Ga2CuSc [#62] by r2SCAN meta-GGA → R(450 nm) 58 %, R(550 nm) 59 %, R(633 nm) 58 %, R(650 nm) 58 %
FeNi8 [I4/mmm] by r2SCAN meta-GGA → rigidity modulus 108 GPa, E-modulus 279 GPa, Poisson coefficient 0.29, ρ_calc 9.13 g/cm^3, bulk modulus under hydrostatic loading 219 GPa, universal elastic anisotropy index 0.89
B8O [#8] by r2SCAN meta-GGA → splitting of the top two valence bands 0.65 eV
C15H10BrFO2S [#2] by r2SCAN+rVV10 → electron effective mass mn* (density of states) 3.2 m0, conduction band effective density of states Nc at room temperature 1.5e+20 cm^-3, spacing of the two lowest CBs 0.19 eV, mh* 6.3 m0, hole density-of-states effective mass 6.4 m0, 300 K effective density of valence-band states NV 4e+20 cm^-3
molybdenum diphosphide (MoP2) [#12] by r2SCAN meta-GGA → bulk resistivity times mean free path along the axis where the product is largest 55.6 ×10⁻¹⁶ Ω m²
Al3ZnAg2 [#123] by r2SCAN meta-GGA → ⟨V_Bader⟩(Ag) 19.6 Å3, ⟨V_Bader⟩(Zn) 16.7 Å3, ⟨V_Bader⟩(Al) 13.7 Å3
Sc7CoI12 [#148] by r2SCAN+rVV10 → me* in the ab plane 6.8 m0, electron effective mass along c 4.3 m0
SrInAl [Ima2] by r2SCAN meta-GGA → absorption cross section per unit volume of a small sphere in water from 400 to 700 nm 11 μm²/μm³, absorption cross section per unit volume of a small sphere in water from 700 to 1350 nm 3.9 μm²/μm³
NiSc7Cl12 [R-3] by r2SCAN meta-GGA → stiffness coefficient c11 61.0 GPa, stiffness coefficient c12 17.2 GPa, stiffness coefficient c13 15.6 GPa, stiffness coefficient c33 62.9 GPa, stiffness coefficient c44 20.6 GPa, stiffness coefficient c14 5.2 GPa
RuPb3O7 [#65] by r2SCAN meta-GGA → bulk resistivity times mean free path along the axis where the product is largest 180 ×10⁻¹⁶ Ω m²
AlCo2Tb2 [#71] by r2SCAN meta-GGA → cobalt electric field gradient (Vzz) 1.04 ×10²¹ V/m², (Vxx − Vyy)/Vzz at the Co site 0.93, Co quadrupolar coupling constant CQ (absolute value) 10.6 MHz, highest NQR transition frequency for Co 2.06 MHz, aluminum electric field gradient (Vzz) 2.25 ×10²¹ V/m², (Vxx − Vyy)/Vzz at the Al site 0.80
GaHf2N [#194] by r2SCAN meta-GGA → perceptual lightness L* 77, CIELAB a* -1, CIELAB b* -4, C*ab 4
UCs2Cl2F4 [#12] by r2SCAN+U → Cs 5p orbital occupancy per atom 6.0, barycentre of the filled part of the Cs 5p band referenced to the valence band edge Ev -7.68 eV, U 6d orbital occupancy per atom 1.3, barycentre of the filled part of the U 6d band referenced to the valence band edge Ev -4.87 eV, U 5f orbital occupancy per atom 2.7, barycentre of the filled part of the U 5f band referenced to the valence band edge Ev -1.09 eV
Ni2Pt3Ag [P-3m1] by r2SCAN meta-GGA → Ni 3d projected DOS at the Fermi level (states/eV per Ni atom) 0.68, Pt 5d projected DOS at the Fermi level (states/eV per Pt atom) 0.57, Ag 4d projected DOS at the Fermi level (states/eV per Ag atom) 0.060
Ir7Rh4Ni [#2] by r2SCAN meta-GGA → volume per atom 14 Å3/atom
AlZn3 [#12] by r2SCAN meta-GGA → aluminum electric field gradient (Vzz) -0.81 ×10²¹ V/m², (Vxx − Vyy)/Vzz at the Al site 0.00, Al quadrupolar coupling constant CQ (absolute value) 2.88 MHz, highest NQR transition frequency for Al 0.864 MHz
lithium iodate (LiIO3) [#33] by r2SCAN meta-GGA → lithium electric field gradient (Vzz) 0.069 ×10²¹ V/m², (Vxx − Vyy)/Vzz at the Li site 0.65, Li quadrupolar coupling constant CQ (absolute value) 0.067 MHz, highest NQR transition frequency for Li 0.036 MHz, iodine electric field gradient (Vzz) -53.3 ×10²¹ V/m², (Vxx − Vyy)/Vzz at the I site 0.06
Cs2Pd(N3)4 [P21/c] by r2SCAN shifted to the HSE06 gap → long-wavelength limit of the optical refractive index n∞ 1.91, electronic contribution to the dielectric constant 3.64, RI at 589 nm 2.00, optical birefringence (λ → ∞) 0.478, birefringence (λ = 589 nm) 0.567, Abbe number Vd 12
InScZnTe3 [#62] by r2SCAN+rVV10 → volume per atom 29 Å3/atom
copper pyrovanadate (Cu2V2O7) [#2] by r2SCAN meta-GGA → calculated smallest valence-to-conduction band separation at the same k-point 1.35 eV
Sn6Au3La2 [#107] by r2SCAN meta-GGA → mean Bader charge on lanthanum atoms 1.53 e, mean Bader charge on gold atoms -1.00 e, mean Bader charge on tin atoms -0.01 e
NiVB2 [#62] by r2SCAN meta-GGA → mean ε2 over 800–2500 nm (interband only, no Drude term) 48
PtMgSr [#189] by r2SCAN meta-GGA → Re εr at 633 nm wavelength -9.8, imaginary part of the dielectric function at 633 nm 15
ordered Ba0.5Sr0.5Ag [#38] by r2SCAN meta-GGA → minimum Ag–Ag interatomic distance 2.92 Å, NN Sr–Ag separation 3.34 Å, NN Ba–Ag separation 3.45 Å